Simulation summary

Calculations on Cl on N's site beside Cl on N's site in free-standing monolayer h-BN with dielectric-dependent range-separated hybrid r2SCAN (remark: a charge is only barely stable) yield a favored charge state with the Fermi energy at the gap centre of 0.00 e, a stable charge state, max. of 2 e and a smallest stable q (signed) of -2 e.
With HSE06+rVV10 on r2SCAN+rVV10 geometries, we obtain for Nb single atom on defective free-standing 1H-MoTe<sub>2</sub> monolayer with one missing Mo atom (adsorption site, 62-atom periodic sheet) an energy of the highest occupied state referenced to the atom-side vacuum level of -4.94 eV and an E<sub>LUMO</sub> vs. vacuum level on the side with the atom of -4.25 eV.
Calculations on the reaction Zr-O + HBr → Zr-Br + H-O of one molecule with one Zr-O bond in a-Zr<sub>2</sub>Al<sub>2</sub>O<sub>7</sub> (at one representative 2.17 Å Zr–O bond, attacked Zr coordinated by 8 O, leaving O by 1 Al and 2 Zr at 97° and 112° to that bond) with r2SCAN on r2SCAN+rVV10 geometries (remark: the same calculation in r2SCAN+rVV10 missed its lab check on reaction energies; a learned potential made the glass; other bonds change too; the search is unsure in glasses with a metal; the molecule splits at another bond first; the attacked bond doesn't fully break) yield a ΔE<sub>r</sub> with respect to the isolated gas molecule and the empty glass host (exothermic if < 0) of 2.84 eV.
With DD-PBE0 on HSE06 geometries, we obtain for Si-site Zn (ZnSi) in zincblende SiGe (an ordered alloy, charge -1, spin 1/2, about Cs symmetry, nucleus: Zn with 4 Ge at 2.38 to 2.50 Å, part of the defect, 2.5 Å from the atom with the most spin) (remark: probably depends on the cell's size; the isotropic part lacks core polarization) a ⁶⁷Zn isotropic hyperfine interaction A<sub>iso</sub> of -6.32 MHz and an axial hyperfine parameter b(⁶⁷Zn) (where A∥ = a + 2b) of 6.25 MHz.